{"formula": "Pd2NiAu", "sg": "P4/mmm", "case": "(110) surface, 3.9 Å film", "xc": "GAM", "remark": "doubtful: it includes the strain energy of another functional's geometry", "E_surf [J/m2]": 1.20}
{"formula": "SrMgCu2Ga2(11-20) slab", "sg": "P-3m1, #164", "case": "8.5 Å thick film", "xc": "SG4", "remark": "doubtful: it includes the strain energy of another functional's geometry", "E_surf [J/m2]": 1.06}
{"formula": "GeS2(010) slab", "sg": "Fdd2, #43", "case": "9.4 Å thick film", "xc": "HSE06", "E_surf [J/m2]": 0.28}
{"formula": "Mg2ScZn(100) slab", "sg": "I4/mmm, #139", "case": "11.3 Å thick film", "xc": "r2SCAN", "E_surf [J/m2]": 1.16}
{"formula": "NdCo2As2(101) slab", "sg": "I4/mmm, #139", "case": "7.4 Å thick film", "xc": "PET-OMat-S (machine-learned potential)", "E_surf [J/m2]": 0.95}
{"formula": "TiNbMo(11-20) slab", "sg": "P3m1, #156", "case": "8.9 Å thick film", "xc": "PET-OMAD-S (machine-learned potential)", "E_surf [J/m2]": 2.30}
{"formula": "NbPt3Al2(101) slab", "sg": "P4/mmm, #123", "case": "10.9 Å thick film", "xc": "PBEsol", "E_surf [J/m2]": 2.10}
{"formula": "Cu2GeS3(100) slab", "sg": "Imm2, #44", "case": "5.6 Å thick film", "xc": "N12", "remark": "doubtful: it includes the strain energy of another functional's geometry", "E_surf [J/m2]": 0.30}